DFT results

PBEsol gives the (100) surface plane of tetragonal ZnBaGe3 (I4mm, #107) (4.7 Å thick) a work function φ of 3.76 eV.
HSE06 gives the (11-20) surface plane of trigonal Ge3Si2C (P3m1, #156) (5.6 Å thick) a work function φ of 4.81 eV.
r2SCAN predicts that the (11-20) surface plane of rhombohedral Sn2AuSb (R3m, #160) (6.2 Å thick) has a work function φ of 4.36 eV.
PBEsol predicts that a (11-20) film of SrAu2AgAl2 (about 9 Å thick, with Li for the outermost Ag) has a work function φ of 3.87 eV.